Simulation summary

Ta4CoP (space group I422), C substituting for P, 1 in 4 by PET-OMat-S (machine-learned potential) → energy of substitution 2.6 eV
Nb5Si3 (space group P63/mcm), Mn substituting for Si, 1 in 12 by PBEsol → D(E) averaged from about 0.4 eV below to about 0.4 eV above E<sub>F</sub> 0.732 states/eV per atom
In<sub>2</sub>SiO<sub>5</sub> (space group #2) by r2SCAN+rVV10 → formation energy from the elements -2.3 eV per atom
Ca<sub>2</sub>ZrSnP<sub>3</sub>N (space group #6) by GAM → D(E) averaged from about 0.4 eV below to about 0.4 eV above E<sub>F</sub> 0.117 states/eV per atom, energy relative to the composition-weighted average of Ca<sub>2</sub>ZrSnN<sub>4</sub> and Ca<sub>2</sub>ZrSnP<sub>4</sub> in their P2/m forms 26.78 meV atom⁻¹